| Formula | Case | Functional | Remark | IR intensity increase ΔI per cell, as one line of the same peak height [km/mol] |
|---|---|---|---|---|
| α-cristobalite SiO₂(101) with a single-silanol density of 4.9 nm⁻² | gain peak (mostly the O-H stretch of OH bonded to Hf) in the infrared difference spectrum (after less before, reacting groups only, field normal to the surface, 20 cm-1 line width) of the step Hf-O-H* + SiH(NMe2)3 → Hf-O-SiH(NMe2)2* + HNMe2 (earlier: HfCl4 binds at O-H and loses Cl as HCl, then H2O replaces the grafted group's Cl with OH, releasing HCl (three times)), simulation cell of 1.6 nm² | r2SCAN+rVV10 | not checked against measurements; the product may have lower forms | 8.7 |